Calculated properties

A Br atom (no bond to the surface; accepting 2 H bonds from N) of reacted HBr (split into Br (with no bond to the surface) and H (on N)) on α-cristobalite SiO2(101) with 4.9 NH2 per nm² (coverage 0.61 per nm²) was studied in r²SCAN+rVV10 (remark: one of several forms of this termination; the surface is metastable, as it has a lower form; other products may be lower), where its shortest accepted hydrogen-bond distance r(H···A) with N as donor equals 2.01 Å and its z coordinate relative to the highest non-hydrogen atom of the slab without adsorbate equals 1.6 Å.